When SiF$_2$CH$_3$* → CH$_3$* + SiF$_2$* on Ni/Si-terminated NiSi(111) is calculated with r2SCAN+rVV10//rev-vdW-DF2 (remark: the same calculation in rev-vdW-DF2 missed its lab check; a stray imaginary mode, so a lower structure may lie near), the forward activation barrier from the adsorbed reactant is 0.83 eV.

When lead incorporated on the zirconium sublattice (PbZr) in monoclinic ZrO$_2$ (P2$_1$/c) (in its lowest form at each charge) is calculated with HSEsol (remark: the supercell may bias an open shell's anisotropy; not checked against measurements), the dE_f/dε_∥ ((001) biaxial strain, tension positive, charge state +1, E$_F$ = E$_{VBM}$) is -57 meV/% and the strain derivative of the defect formation energy under uniaxial tension along [100], charge state +1, Fermi level at the VBM is -2 meV/%.

When the ligand transfer O* + SF4 → O-SF3* + F*, which hands F to a top Ti atom (originally bonded to 5 O) on adsorbate-free anatase TiO$_2$(101) (1.55 nm² cell) is calculated with r2SCAN+rVV10, the ΔE$_{ZPE}$ for the reaction, from isolated reactants to product is 0.01 eV.

When the reaction O-H* + SiHCl3 → O-SiHCl2* + HCl on non-crystalline Al$_2$O$_3$ with 7.2 surface OH groups per square nanometer (1.11 nm² cell, gas at 10 Pa) is calculated with transition-state theory on optB88-vdW//r2SCAN+rVV10 (remark: not checked against measurements; one patch of a glass that a learned potential made; other bonds change too; the slab has a lower form), the activation energy from the local Arrhenius slope for gaseous product desorption at 250 °C is 0.37 eV and the log10[k$_{des}$(product) (s⁻¹)] at 250 °C is 11.1.

When the reaction MoCp(CO)2(NO)* → Mo(cyclo[CCHCHCHCH])(CO)2(NO)* + H* on Mo(110) is calculated with RPBE//rev-vdW-DF2 (remark: this method puts whole depositions too far uphill; a ligand is bound by another atom than usual), the reaction energy at infinite separation of the adsorbed species is 0.39 eV.

We ran a collision-limit estimate on r2SCAN-D4//PBE0-D3(BJ) with Lindemann falloff on the gas-phase reaction cyclo[CH(SiI3)CHCHCHCH] → cyclo[CH(SiI2)CHCHCHCH] + I (remark: not checked against measurements) and found that its upper bound on the rate constant as log10(k/s⁻¹), 300 °C, 100 Pa N$_2$ is -7.4.

We ran rev-vdW-DF2 on substitutional Ga at a site 4.5 Å below the Pd(111) surface and found that its Ga height above the topmost atoms of the clean surface is -4.51 Å, its Ga displacement from the ideal lattice site is 0.00 Å, its closest gallium–palladium contact distance is 2.72 Å, its q$_{Bader}$(Ga) is 0.71 e and its max. host atom displacement is 0.04 Å.

When $\mathrm{Va_{Ti}}$ migration in Ti (P6$_3$/mmc) (self-diffusion) is calculated with RPBE on r2SCAN geometries, the activation energy of diffusion with equilibrium vacancies is 2.65 eV.